## YAl2Si2 [P-3m1]
DFT-r2SCAN results
maximum zone-center phonon frequency without the nonanalytic correction: 382 cm-1
wavenumber of the softest optical phonon: 152 cm-1
RMS phonon frequency: 260 cm-1

## orthorhombic CaBr2
r2SCAN+rVV10 results
maximum zone-center phonon frequency without the nonanalytic correction: 216 cm-1
Raman shift of the strongest line from 120 to 400 cm⁻¹: 132 cm-1
Raman efficiency of the most intense line between 120 and 400 cm⁻¹: 19.3 10⁻⁹ per cm and steradian
total Raman scattering efficiency in the 120–400 cm⁻¹ range (excluding LO modes): 22.0 10⁻⁹ per cm and steradian
integrated intensity of the strongest Raman peak between 120 and 400 cm⁻¹ relative to the total above 50 cm⁻¹ (LO modes excluded): 38 %